Simulation summary

CsHSe (Ama2) by LDA -> formation enthalpy -0.76 eV/atom; vs experiment: CsHSe (Pm-3m): formation enthalpy = -36.7 kcal/mol (298 K)
BrHOPb (P6_3mc, No. 186) by PBEsol -> formation enthalpy -1.10 eV/atom
RbRhS2 (R3m) by RPA@r²SCAN -> formation enthalpy -0.94 eV/atom
Ba2In3Sn (Cm) by HSE06 -> formation enthalpy -0.57 eV/atom
HgMg4STe4 (R3m, No. 160) by r2SCAN -> formation enthalpy -0.96 eV/atom
AlReSi (P4/nmm, No. 129) by LAK (remark: doubtful: it includes the strain energy of another functional's geometry) -> formation enthalpy -0.52 eV/atom
ILa2O4Tm (P4/mmm, No. 123) by PBEsol -> formation enthalpy -3.10 eV/atom
Au2AgGa (R-3m) by MACE-MPA-0 (machine-learned potential) -> formation enthalpy -0.06 eV/atom